Calculated properties

Crystal	Space group	System	Method	Remark	Result
one Ca atom on free-standing monolayer 1H-MoS2 with two neighbouring empty S columns	-	-	RPBE on r2SCAN+rVV10 geometries	the same calculation in r2SCAN+rVV10 missed its lab check; a lower state that displaces an atom of the sheet isn't counted	Eb at the lowest-energy site, relative to the free atom (positive = bound) 3.33 eV; relative energy of the deepest site (zero: adatom on pristine sheet) -2.58 eV
silylated SiO2 (α-cristobalite, (101) face) with 2.4 –OSi(CH₃)₃ and 2.4 residual OH per nm²	-	surface Si atom (bonded to O and 2 C, and to Cl of the adsorbate; 1.3 Å below the adsorbate-free surface's top heavy atom) beside reacted Cl2 (split into CH3Cl (with CH3 from the slab, with no bond to the surface) and Cl (on Si)), coverage 0.61 per nm²	r2SCAN on r2SCAN+rVV10 geometries	one of several forms of this termination; other products may be lower	ground-state Bader charge of Si 2.93 e; q_Bader(Si) with the core hole (hole charge included) 2.32 e
gaseous GeMe3(OCH2CF3)⁺	-	doublet, cation of: trimethyl(2,2,2-trifluoroethoxy)germane	ωB97X-D3(BJ)	-	zero-point energy EZP 4.261 eV
amorphous In-Ga-Zn-O (In:Ga:Zn = 3:1:1)	-	H atom (of a hydroxyl; nearest O at 0.972 and 2.93 Å; its O has In at 2.27 Å (which has 6 O), In at 2.28 Å (6 O), In at 2.62 Å (6 O)) at interstitial H (charge +1; as a hydroxyl; nearest metals In at 2.6 Å, In at 2.6 Å, In at 3.0 Å, Ga at 3.2 Å and In at 3.8 Å)	DFT-r2SCAN	such values missed their lab check, which had only other elements; a learned potential made the glass	quadrupolar coupling C_Q(²H) 0.291 MHz; EFG tensor asymmetry 0.05
gas-phase reaction TaCl5 + HCOOH → Ta(HCOO)Cl4 + HCl	-	-	transition-state theory with Eckart tunneling on PBE0-D3(BJ)//ωB97X-D3(BJ)	the same calculation in ωB97M-V missed its lab check on rates	base-10 logarithm of the limiting high-pressure rate constant k∞ in cm³ molecule⁻¹ s⁻¹ at 100 °C -14.4; base-10 logarithm of the limiting high-pressure rate constant k∞ in cm³ molecule⁻¹ s⁻¹ at 200 °C -14.2; base-10 logarithm of the limiting high-pressure rate constant k∞ in cm³ molecule⁻¹ s⁻¹ at 300 °C -14.0; base-10 logarithm of the limiting high-pressure rate constant k∞ in cm³ molecule⁻¹ s⁻¹ at 400 °C -13.8
otherwise H-covered Si(110)	-	reaction SbH3(g) → SbH2* + H* (dissociative adsorption) at two bonded surface atoms (bare Si and bare Si), 1.25 nm² cell	transition-state theory on HSE06-D3(BJ)//r2SCAN+rVV10 with a ωB97M-V cluster correction	r2SCAN+rVV10 missed its lab check on barriers	log10 of the number of barrier crossings per second per free site from the gas at 1 Torr, 400 °C 3.6; log10 of the number of barrier crossings per second per free site from the gas at 1 Torr, 600 °C 3.3; log10 of the number of barrier crossings per second per free site from the gas at 1 Torr, 800 °C 3.1; log10 of the number of barrier crossings per second per free site from the gas at 1 Torr, 1000 °C 3.0; log10 k (s⁻¹) for barrier crossing from the adsorbed state, 400 °C 10.3; log10 k (s⁻¹) for barrier crossing from the adsorbed state, 600 °C 10.8
the sixth transition state in the aqueous cleavage of the Si-N bond of Si(NH2)3-NHSi(CH3)3 (a cluster model of SiCN) by H3PO4	-	3 further explicit waters, etchant at 1 mol/L, associative path; at this point: Si-O forms	B3LYP-D4/C-PCM	-	interatomic distance r(Si-N) for the bond to the departing group 1.699 Å; magnitude of the unstable-mode frequency 101 1/cm; interatomic distance r(Si-O) for the developing bond 2.904 Å; angle between the forming bond and the leaving-group bond 169 °
wurtzite-type AlN with indium substituted on 16.7% of the cation sites	-	(0001) film at +2% biaxial strain, one quasi-random Al40In8N48 cell	r2SCAN+rVV10	-	cell volume per cation 22.84 Å³; unit-cell c/a ratio 1.557; u_avg (wurtzite internal parameter) 0.3864; in-plane film stress, averaged over the two in-plane directions (tensile > 0) 8.1 GPa
bare Ru(0001)	-	surface Ru atom (bonded to 9 Ru, and to C of the adsorbate; 0.1 Å above the adsorbate-free surface's top heavy atom; one of 3 alike) beside intact adsorbed CF, coverage 0.99 per nm²	r2SCAN+rVV10	-	minimum bond distance r_min(Ru–Ru) 2.61 Å; d_max(Ru–Ru) 2.83 Å; length of the Ru-C bond to the adsorbed species 2.01 Å
HfO2	P21/c	cleavage on the (001) plane, baddeleyite structure, axes a < b < c, β = 100°, cut between atomic planes 0.21 Å apart, with O outermost on both sides	HSE06 on r2SCAN geometries	not checked against measurements	relaxed work of separation W_sep in the 1×1 surface cell (both surfaces combined) 3.29 J m-2
Ca2Os3B5	C2	r2SCAN structure, axes b < c < a	PBEsol + Boltzmann transport with a constant mean free path	not checked against measurements	transverse orbital magnetoresistance Δρ/ρ at Bλ = 100 T nm (averaged over three axes) 0.65 %; transverse orbital magnetoresistance Δρ/ρ at Bλ = 1000 T nm (averaged over three axes) 23 %; ordinary (orbital) longitudinal magnetoresistance averaged over three axes at a field–mean-free-path product of 100 T nm 0.61 %; ordinary (orbital) longitudinal magnetoresistance averaged over three axes at a field–mean-free-path product of 1000 T nm 26 %
ZrCl4 adsorbed on bare TiN(100)	-	coverage 0.86 per nm², intact	rev-vdW-DF2	the same calculation in r2SCAN+rVV10 missed its lab check	adsorption energy (negative if bound) -3.39 eV